Task: estimate the r2SCAN+rVV10 result for AsH3 adsorbed on OH-terminated amorphous Al2O3 (7.2 OH nm⁻²) (intact molecule, surface coverage 0.90 nm^-2) (remark: one small patch, and a learned potential made the glass; the surface is metastable, as it has a lower form).
Answer: closest nonbonded contact between adsorbate As and surface H 2.65 Å and largest-magnitude change in As-H bond length on adsorption (signed) -0.008 Å

Task: estimate the r2SCAN+rVV10 result for AsH3 adsorbed on Si(100)-(2×1), with one OH and one H on each dimer, and every OH on the same side of the row (coverage 0.85 per nm², intact).
Answer: closest nonbonded contact between adsorbate As and surface H 2.41 Å and largest-magnitude change in As-H bond length on adsorption (signed) -0.009 Å